formula; symmetry; case; theory; work function [eV]
MnCo; Pmma; (100) surface, 11.6 Å film; LDA; 5.58